{"formula": "TiTa2W6", "sg": "P-31m, trigonal", "xc": "r2SCAN", "E_form [eV atom⁻¹]": -0.1}
{"formula": "Cd7S3Te4", "sg": "R3m", "xc": "MACE-MPA-0 (machine-learned potential)", "E_form [eV atom⁻¹]": -0.5}
{"formula": "Li3MoO3F3", "sg": "R3, rhombohedral", "xc": "HSE06", "E_form [eV atom⁻¹]": -2.6}
{"formula": "Pd4Ge", "sg": "P-1", "xc": "optPBE-vdW", "remark": "doubtful: it includes the strain energy of another functional's geometry", "E_form [eV atom⁻¹]": -0.3}
{"formula": "NaIrS2", "sg": "P-3m1", "xc": "TM", "E_form [eV atom⁻¹]": -0.8}
{"formula": "Cu2HgSnS2Se2", "sg": "C2", "xc": "PBEsol", "E_form [eV atom⁻¹]": -0.3}
{"formula": "ordered KInS1.5Te0.5", "sg": "C2, monoclinic", "xc": "PBEsol", "E_form [eV atom⁻¹]": -0.8}
{"formula": "V2RhNi", "sg": "P4/mmm, tetragonal", "xc": "optB88-vdW", "remark": "doubtful: it includes the strain energy of another functional's geometry", "E_form [eV atom⁻¹]": -0.2}
{"formula": "Ta2VRu3", "sg": "P63/mmc, hexagonal", "xc": "AM05", "remark": "doubtful: it includes the strain energy of another functional's geometry", "E_form [eV atom⁻¹]": -0.2}
{"formula": "Ru5Ga3", "sg": "Cmmm, orthorhombic", "xc": "r2SCAN", "E_form [eV atom⁻¹]": -0.2}
{"formula": "La3TaSe7", "sg": "Cmcm, orthorhombic", "xc": "PBEsol", "E_form [eV atom⁻¹]": -1.5}
{"formula": "Ba4PTe2Br", "sg": "I4/mmm, tetragonal", "xc": "PET-OMAD-S+D3(BJ) (machine-learned potential)", "E_form [eV atom⁻¹]": -1.7}